DFT results

Crystal & Case & Theory & Remark & Result \\
\hline
Ru(CH2CHCHCH)(CO)3 adsorbed on the Ru (0001) facet & - & rev-vdW-DF2 & this method missed its lab check & formation energy (against Ru(s), CH4(g), H2O(g) and H2(g)) 6.33 eV \\
C2 adsorbed on Ru/Si-terminated CsCl-type RuSi(110) & - & rev-vdW-DF2 & - & net Bader charge on the adsorbate -1.91 e; work function change on adsorption (one adsorbate per 0.97 nm²) 0.07 eV; highest harmonic wavenumber of the adsorbate 1489 cm-1 \\
aqueous conversion of [CdF(OH)(H2O)3] (distorted trigonal bipyramidal, singlet) to [CdF(OH)(H2O)2] (tetrahedral, singlet) & balanced by liquid water & r2SCAN-D4/SMD//B3LYP-D4 with no outer waters & not checked against measurements; a structure keeps a stray imaginary mode & standard Gibbs energy change at 25 °C 3.3 kJ/mol \\
cleavage of CHOH* into CH* and OH* on MnP-type RhSi(011) terminated by Si (axis convention b < a < c) & - & rev-vdW-DF2 & this method missed its lab check & activation barrier from the adsorbed reactant 0.51 eV \\
gas-phase negative ion formation via e⁻ + CFBr2I → CFBr2 + I⁻ & - & CCSD(T)//ωB97X-D3(BJ) & not checked against measurements & thermochemical threshold energy at 0 K -1.09 eV \\
initially bare Si0.5Ge0.5(100), with buckled dimers (p(2×2)), after adsorbing 8.2 Br per nm² & removal of one surface atom as SiBr4(g), 1.23 nm² cell & r2SCAN+rVV10 & not checked against measurements; a rebuilt layer, which a real surface needn't reach; an upper bound; one random arrangement of the alloy & removal energy (at the easiest site found, with any ligands taken from the surface) 2.06 eV \\
a-SiO2 (4.1 OH/nm²) & reaction O-[C4H12NSi]* + Zr(NMe2)4 → O-Zr(NMe2)3* + [C4H12NSi]NMe2 (Zr(NMe2)4 = tetrakis(dimethylamido)zirconium) at a full inhibitor layer of bis(dimethylamino)dimethylsilane (bound by SiMe2(NMe2)2 + H* → SiC4H12N* + C2H7N; 2.1 per nm²), 1.45 nm² cell & r2SCAN+rVV10 & not checked against measurements; one patch of a glass that a learned potential made; the slab has a lower form & reaction energy (from the separated reactants to the adsorbed products) 0.18 eV; reaction energy (from the separated reactants to the separated products) -0.27 eV \\
clean copper (111) surface & reaction [C4H9S]* + AlCl3 → Cl* + [C4H9S]AlCl2* at a full inhibitor layer of butanethiol (bound by BuSH → C4H9S* + ½ H2; 6.1 per nm²), less one molecule per cell,, 1.48 nm² cell & r2SCAN+rVV10 & not checked against measurements & reaction energy (from the separated reactants to the adsorbed products) -1.00 eV; reaction energy (from the separated reactants to the separated products) 1.02 eV \\